Crystal & Symmetry & Case & Method & Remark & Surface energy [J/m2] \\
\hline
YZr$_2$Ga(1 1 0) surface & Cmcm, No. 63 & 4.2 Å film & PET-OMAD-S (machine-learned potential) & - & 1.6 \\
CaPtH4 (100) surface & Immm, #71 & 11.6 Å film & PET-OMat-S+D3(BJ) (machine-learned potential) & - & 0.8 \\
RuRh(10$\bar{1}$1) surface & P$\bar{3}$m1, No. 164 & 9.0 Å film & DFT-PBEsol & - & 3.4 \\
IrNi$_3$CuAl$_5$(1 1 0) surface & P4mm, No. 99 & 8.2 Å film & DFT (LDA) & doubtful: it includes the strain energy of another functional's geometry & 2.0 \\
Zr$_2$Ti$_3$Ge$_4$(0 1 0) surface & P2$_1$/c, No. 14 & 3.4 Å film & PET-OMat-S (machine-learned potential) & - & 1.9 \\
Mn$_2$IrAl(1 1 0) surface & F$\bar{4}$3m, No. 216 & 8.3 Å film & SCAN+rVV10 & doubtful: it includes the strain energy of another functional's geometry & 2.0 \\
Mg$_3$La$_2$Pd$_2$(1 0 0) surface & C2/m, No. 12 & 9.6 Å film & DFT-PBEsol & - & 1.1 \\
SrTiO$_3$(11$\bar{2}$0) surface & R$\bar{3}$, No. 148 & 8.0 Å film & rigid-ion Morse (force field) & - & 1.0 \\
TaWN(10$\bar{1}$0) surface & P31m, No. 157 & 13.5 Å film & DFT-PBEsol & - & 2.8 \\
Y5Ir4In & P4/mmm & (110) surface, 7.1 Å film & DFT (r2SCAN) & - & 1.3 \\
V2Mo2Al3 & R-3m & (0001) surface, 18.4 Å film & PET-OMAD-S (machine-learned potential) & - & 2.0 \\
TlInSe(1 0 0) surface & C2/m, No. 12 & 16.2 Å film & PET-OMat-S (machine-learned potential) & - & 0.1 \\
Nb$_2$Ru(10$\bar{1}$0) surface & P$\bar{3}$m1, No. 164 & 3.9 Å film & r²SCAN+SOC & doubtful: it includes the strain energy of another functional's geometry & 2.7 \\
AgCu$_3$(1 1 0) surface & P4/mmm, No. 123 & 5.7 Å film & DFT (r2SCAN) & - & 1.4 \\
Ag$_3$Zn$_3$In(0001) surface & P6$_3$/m, No. 176 & 9.3 Å film & HSE12s & doubtful: it includes the strain energy of another functional's geometry & 0.7 \\
Zr6Ru5Pd & Immm & (001) surface, 20.7 Å film & PET-MAD-S 1.6 (machine-learned potential) & - & 2.2 \\